[r²SCAN] La3Mg2Zn7 intermetallic in R-3m: Bader partial charge averaged over La sites = 1.18 e, Bader partial charge averaged over Mg sites = 1.40 e, Bader partial charge averaged over Zn sites = -0.91 e